Compound & Functional & Remark & Forward reaction barrier relative to the local minimum directly before the TS [eV] & Reverse activation energy relative to the adjacent product-side local minimum [eV] \\
\hline
reaction CH2C(CH2)NH* → CH2C(CH2)N* + H* on η2-CuAl(001) & non-spin-polarized r2SCAN+rVV10//rev-vdW-DF2 in VASP & the same calculation in rev-vdW-DF2 missed its lab check; these minima needn't be the lowest & 1.820 & 0.844 \\
reaction SiBrN(CH3)2* → SiN(CH3)2* + Br* on tetragonal MoSi2(110) & non-spin-polarized r2SCAN+rVV10//rev-vdW-DF2 in VASP & the same calculation in rev-vdW-DF2 missed its lab check; these minima needn't be the lowest & 0.008 & 0.355 \\
reaction ZrI4* + AlH2* → AlH2I* + ZrI3* on D023-ZrAl3(110) & non-spin-polarized r2SCAN+rVV10//rev-vdW-DF2 & the same calculation in rev-vdW-DF2 missed its lab check; these minima needn't be the lowest & 0.517 & 0.114 \\